First-principles data

Crystal  Space group  Case  Method  Remark  Result
otherwise clean Si0.5Ge0.5(001)-2×1, strained to the lattice of Si (−2.0%)  -  reaction GaCH3* → Ga* + CH3* (decomposition of an adsorbed fragment; the group's CH3 moves to a surface Ge atom that is bonded to its site) bridging neighbouring atoms of two dimers in one row (Si and Si), 2.36 nm² cell  r2SCAN+rVV10  one random arrangement of the alloy; the reference surface relaxed to a lower form  zero-point vibrational energy correction to the barrier height -0.05 eV; zero-point vibrational energy (ZPVE) correction to the reaction energy 0.02 eV
GaNi  Pm-3m  cleavage along the (100) plane, interlayer spacing 1.44 Å at the cut, Ga termination on one face and Ni on the other  RPBE on rescaled r2SCAN geometries  not checked against measurements; may be of another magnetic state  relaxed work of separation W_sep in the 1×1 surface cell (both surfaces combined) 3.09 J/m2; sum of the unrelaxed surface energies of the two cleavage faces (γ_1 + γ_2) 3.30 J/m2; maximum traction under rigid separation (estimated at the r2SCAN peak-traction opening) 18.9 GPa
θ-alumina  -  Mg(Al), charge +1, spin 1, on the Al site with 6 O at a mean 1.93 Å, about Cs symmetry, nucleus: Mg with 6 O at 1.94 to 2.12 Å, part of the defect, 2.11 Å from the atom with the most spin  DD-PBE0 on HSE06 geometries  the isotropic part lacks core polarization  ²⁵Mg isotropic hyperfine coupling constant 1.88 MHz; anisotropic ²⁵Mg hyperfine coupling constant b (A∥ = a + 2b) 0.14 MHz
initially clean Au(100) after adsorption of 3.0 S atoms per nm²  -  1.34 nm² supercell  rev-vdW-DF2//r2SCAN+rVV10  r2SCAN+rVV10 missed its lab check on level shifts  work function Φ 5.39 eV; change in work function from the unmodified surface 0.09 eV
amorphous oxide of In and Ga in the atomic ratio 3:1  -  O atom (bonded to 2 In and 1 Ga; 3.32 Å from the defect) at an O vacancy with one H 3.6 Å away (charge -1; as H on metal; the missing O was bonded to 3 In and 1 Ga; the metals nearest to the vacant site are Ga at 1.3 Å, In at 1.7 Å, In at 2.6 Å, In at 2.6 Å and In at 3.7 Å)  HSE06 on r2SCAN geometries  such values missed their lab check; a learned potential made the glass; metals trap two of the electrons, and in HSE06 such forms are almost never as stable as charge +1  oxygen-17 quadrupolar coupling C_Q 4.76 MHz
Si–Ge bond cleavage in Si(GeH3)(OH)2-GeH3 (a cluster model of SiGe) by F⁻ in aqueous solution  -  associative pathway, 6 additional explicit waters, etchant concentration 1 mol/L  ωB97M-V/SMD//B3LYP-D4  this method missed its lab check  E_elec(PC) rel. to isolated reactants -132.4 kJ/mol
gas-phase formation of Ti(NH2)3I and HI from Ti(NH2)2I2 and NH3 by protonolysis  -  -  ωB97M-V//ωB97X-D3(BJ)  this method missed its lab check on transition metals' reaction enthalpies  enthalpy change of the reaction at 298 K 58.4 kJ/mol; Gibbs free energy change for the reaction at 100 °C and 1 bar 60.8 kJ/mol; Gibbs free energy change for the reaction at 200 °C and 1 bar 60.7 kJ/mol; Gibbs free energy change for the reaction at 300 °C and 1 bar 60.2 kJ/mol; Gibbs free energy change for the reaction at 400 °C and 1 bar 59.5 kJ/mol
H diffusion along the Σ17 (530)[001] symmetric tilt grain boundary in bcc Mo  -  -  PBEsol  the same calculation in r2SCAN missed its lab check  sum of migration energy along [001] and any defect formation energy 0.38 eV; sum of migration energy along [3-50] and any defect formation energy 0.75 eV; minimum activation energy over directions, referenced to bulk diffusion 0.21 eV; Q_gb,min − Q_bulk + E_seg -0.64 eV
H/Rh(100) penetration TS  -  H overlayer of areal density 10.4 nm⁻² (6 atoms per cell), most weakly held atom between its optimal sites on the surface and no more than 2.15 Å beneath it, remainder left adsorbed  rev-vdW-DF2  the saddle leads to a state with another adatom moved  signed vertical distance of H above the clean slab's top atoms -1.07 Å; shortest H–Rh distance 1.64 Å; d(H–H) to the nearest other atom of the adlayer 2.82 Å; Bader charge on H -0.07 e
gaseous GaCl  -  name: gallium monochloride  binary-encounter-Bethe (BEB) theory on G0W0 levels//ωB97X-D3(BJ)  not checked against measurements  electron-impact total ionization cross section (TICS) at 70 eV 6.94 Å²; electron-impact total ionization cross section (TICS) at 100 eV 6.62 Å²; electron-impact total ionization cross section (TICS) at 200 eV 5.26 Å²; electron-impact total ionization cross section (TICS) at 500 eV 3.25 Å²; electron-impact total ionization cross section (TICS) at 1000 eV 2.05 Å²
niobium disilicide  P6_222  manganese diffusion by exchange with a vacancy, substitutional on the Nb site, paired with V_Nb  PBEsol on r2SCAN geometries  -  local magnetic moment on Mn in the most stable configuration 0 Bohr magnetons
gas-phase protonolysis TS for Ni(CH2CHCH2)2 + HBr → Ni(CH2CHCH2)Br + CH3CHCH2  -  along the singlet reaction coordinate  ωB97X-D3(BJ)  -  d(H–C) of the forming bond 1.70 Å; Mayer bond index for the forming H-C bond 0.20
(101)-oriented alpha-cristobalite SiO2 with 4.9 Q3 Si-OH surface sites per nm²  -  band of the antisymmetric In-O stretch of OH bonded to In (one mode per cell) at the reacting site before the step In-O-H* + HfCl4 → In-O-HfCl3* + HCl (earlier: InMe3 binds at O-H and loses Me as CH4, then H2O replaces the grafted group's Me with OH, releasing CH4 (twice)), 1.6 nm² surface cell  r2SCAN+rVV10  such values missed their lab check in r2SCAN+rVV10  ω_harm 578 cm-1
monoclinic hafnium oxide  P2_1/c  Ti(Hf)–H(i) center, μ_tot(q = 0) = 1 μB, μ_tot(q = -1) = 0 μB, q = 0 in a metastable atomic configuration  HISS  one charge is never the lowest (negative U); a lower electronic state was found; the host also self-traps holes; such values missed their lab check  vertical photoluminescence energy for hole capture at charge -1 1.45 eV
the gas-phase silylation ReCl5 + Si2H6 → Re(SiH3)Cl4 + SiH3Cl  -  -  ωB97X-D3(BJ) (ωB97X-V for some structures)  -  transition-state entropy at 298 K and 1 bar (relative to the separated reactants, triplet path) -171.6 J/(mol K); zero-point contribution to the transition-state enthalpy (relative to the separated reactants, triplet path) 5.0 kJ/mol
near-interfacial oxygen vacancy in the Si4O5N2/Si(001) system  -  0.8 Å into the amorphous Si4O5N2 from interface 1, total charge 0, reaction: among the atoms of Si-Si + HF, a step that breaks F-H and forms Si-F and Si-H  r2SCAN+rVV10  one path at one site in one model; an end point may not be fully relaxed; may include a change elsewhere in the stack; the path dips below its end; the products have a lower arrangement; not checked against measurements  reaction energy, ΔE -2.89 eV
GaN(10-10) fully covered with Ga–NH2 and N–H groups (one adsorbate per top-layer Ga or N)  -  band of the symmetric N-H stretch of weakly hydrogen-bonded NH2 bonded to Ga (one mode per cell) at the reacting site after the step N-H* + HfCl4 → N-HfCl3* + HCl, 1.0 nm² surface cell  PBEsol  not checked against measurements; the product may have lower forms; rough, from few k-points  in-plane IR intensity per cell (x + y) 10 km/mol
CO adsorbed on Si-terminated tetragonal MoSi2(112) precovered with 9.7 CO per nm²  -  supercell area of 1.24 nm²  rev-vdW-DF2  the surface itself rearranges; the layer rearranges into a lower form than its reference; the layer has a lower arrangement that the search missed; may include a further rebuilding of the surface  q_ads (Bader) -2.32 e; ΔΦ_ads -0.09 eV; maximum harmonic vibrational wavenumber of the adsorbate 1017 cm-1
HfZrO4  P21  Ta on Zr's site, an ordered alloy  r2SCAN with HSE06 band edges  this method missed its lab check  lowest stable charge state -3 e
β-Si3N4 (10-10) surface without adsorbates  -  surface N atom (bonded to H and 2 Si; donating an H bond to N; level with the adsorbate-free surface's top heavy atom) beside reacted acetylacetone (enol) (split into C5H7O2 (on Si) and H (on N)), surface concentration Γ = 0.76 nm⁻²  PBEsol ΔSCF on r2SCAN+rVV10 geometries  its lab check passed, but had no case like this; other products may be lower  BE(N 1s) relative to E_vac of the surface prior to adsorption (single-line experimental calibration) 403.23 eV; ΔBE(N 1s) vs. the substrate peak -0.43 eV
B-niobium pentoxide  -  Zn(Nb), μ_i = μ_i(pure element) for every species  HSE06  a hybrid suits this metal reservoir poorly; not checked against measurements  defect formation energy of the -3 charge state for E_F at the valence band edge 14.12 eV
otherwise clean GaAs(110) surface  -  reaction AsH3(g) + CH3* → AsH2* + CH4(g) (exchange with a surface group; the molecule's H atom bonds to the surface group's C atom, and the rest of the molecule stays on the surface) at a surface Ga atom, adjacent As-H group, surface supercell of 1.35 nm²  transition-state theory on r2SCAN+rVV10  not checked against measurements  lg(r/s⁻¹) per free surface site, gas → TS, 1 Torr, 400 °C -0.9; lg(r/s⁻¹) per free surface site, gas → TS, 1 Torr, 550 °C -0.4; lg(r/s⁻¹) per free surface site, gas → TS, 1 Torr, 700 °C 0.0; log10(k/s⁻¹) from the adsorbed state at 400 °C 4.4; log10(k/s⁻¹) from the adsorbed state at 550 °C 5.7; log10(k/s⁻¹) from the adsorbed state at 700 °C 6.6
H interstitial at SiO2/polar Al0.25Ga0.75N interfaces  -  within amorphous SiO2, 1.5 Å from interface 1 (Al0.25Ga0.75N (0001), metal face, against SiO2), bonding to 1 O for Q = +1 and to 1 Ga for Q = -1  HSE06  one site in one model; a metastable level; the H stays a proton, with its electrons on the stack's own atoms; this method missed its lab check; includes rebonding  E_T,vert(0→+1) − E_V(Al0.25Ga0.75N) 1.75 eV; relaxation energy after the vertical transition from charge 0 to +1 1.68 eV; 1D configuration coordinate offset ΔQ, charge states +1/0 18.4 amu^½ Å
4H-silicon carbide  P6_3mc  Ga(Si)–C(i) center, most stable geometry for each charge state  HSE06  not checked against measurements  Ω_rel for q = -1 with E_F at the valence-band maximum 15.0 Å^3; V_rel (q = -1, E_F = CBM) 14.7 Å^3; strain derivative of the defect formation energy, dE_f/dε, for biaxial tension in the (001) plane, q = -1, E_F at the VBM -390 meV/%; strain derivative of the defect formation energy for uniaxial stress along [100] (tensile strain positive), charge state -1, E_F at the VBM, minimum over defect orientations -255 meV/%; maximum strain derivative of the defect formation energy over orientations, uniaxial tension along [100], charge state -1, Fermi level at the VBM -104 meV/%
silicon carbodiimide nitride  Aea2  Sb(C), μ_i = μ_i(pure element) for every species  HSE06  not checked against measurements  defect formation energy of the -3 charge state for E_F at the valence band edge 16.08 eV
amorphous In-Ga oxide (In:Ga = 1:1)  -  Ga atom (bonded to 4 O at 1.82 to 1.86 Å), defect-free, quenched sample 8  LAK on r2SCAN geometries  such values missed their lab check; a learned potential made the glass  gallium-71 quadrupolar coupling C_Q 16.4 MHz
O-covered Ir(111) (0.25 ML, fcc sites, 2×2)  -  surface Ir atom (bonded to 9 Ir, and to C of the adsorbate; 1.1 Å below the adsorbate-free surface's top heavy atom) beside intact adsorbed dicobalt hexacarbonyl tert-butylacetylene, surface concentration Γ = 0.98 nm⁻²  r2SCAN on r2SCAN+rVV10 geometries  at best metastable, as a reacted form is lower  Bader atomic charge q(Ir) in the electronic ground state 0.08 e; Bader charge of Ir with the core hole (hole charge included) -0.09 e
amorphous GeSe  -  reaction Ge-Se + NH3 → Ge-NH2 + H-Se of one molecule with one Ge-Se bond, at one 2.43 Å bond picked for a low transition state, with the attacked Ge bonded to 2 Se and 2 Ge, and the leaving Se to 2 Ge at an angle of 94° to the bond, in the product  r2SCAN+rVV10  a learned potential made the glass; other bonds change too  atoms-in-molecules (AIM) charge on the Ge undergoing attack 0.68 e; QTAIM charge of the leaving Se atom -0.18 e; Bader charge q of the N from the incoming molecule -1.35 e; transferred-H Bader charge -0.05 e
hexagonal boron nitride  -  Be(B)–Si(B) center, at the measured lattice, charge 0, atom: Si with 4 N at 1.62 to 2.01 Å, part of the defect  r2SCAN ΔSCF  such values missed their lab check; the frozen core may make Si's shifts 10 to 20% too large  Si 2p BE shift referenced to the silicon-on-boron defect with charge +1 -1.24 eV; Si 2p BE shift due to initial-state effects, relative to the Si-on-B defect at q = +1 -1.24 eV; final-state contribution to the Si 2p core-level shift relative to Si on the B site in charge state +1 0.00 eV
single niobium solute atom on a substitutional site 2.2 Å below the (0001) surface of titanium  -  -  r2SCAN+rVV10 on rescaled rev-vdW-DF2 geometries  the same calculation in rev-vdW-DF2 missed its lab check on pure metals; magnetic, but relaxed without spin  substitutional formation energy E_form (Nb supplied by solid niobium, Ti removed to solid titanium) 0.33 eV
hydroxylated hexagonal La2O3(0001) surface at a coverage of 10.0 OH nm⁻²  -  surface O atom (bonded to H and 2 La, and to Zr of the adsorbate; level with the adsorbate-free surface's top heavy atom; one of 2 alike) beside the adsorbed product of the step O-Zr(C5H5)(NMe2)2* + H2O → O-Zr(C5H5)(NMe2)(OH)* + HNMe2 (earlier: ZrCp(NMe2)3 binds at O-H and loses NMe2 as HNMe2), surface concentration Γ = 0.83 nm⁻²  r2SCAN ΔSCF on r2SCAN+rVV10 geometries  its lab check passed, but had no case like this; one of several forms of this termination; the surface is metastable, as it has a lower form; the substrate's O line converged slowly; the product may have lower forms; a little less sure, as it converged slowly  ΔBE(O 1s) vs. the substrate peak 2.39 eV; final-state contribution to the O 1s core-level shift relative to the substrate peak 1.25 eV
interstitial-type O defect near the boundary of non-crystalline HfO2 on non-crystalline SiO2  -  1.0 Å deep in amorphous HfO2 measured from interface 2, +2 state with 2 Hf and 1 O neighbours, -2 state with 2 Hf and 1 Si neighbours  HSE06  one site in one model; a metastable level; the defect moves or rebonds away from this site; not converged with the cell's size; this method missed its lab check; includes rebonding  vertical defect level above the valence band edge of amorphous HfO2, charge state -1 to -2 4.03 eV; relaxation energy after the vertical transition from charge -1 to -2 2.14 eV; vertical defect level above the valence band edge of amorphous HfO2, charge state -2 to -1 0.22 eV; relaxation energy after the vertical transition from charge -2 to -1 1.67 eV; 1D configuration coordinate offset ΔQ, charge states -1/-2 18.7 amu^½ Å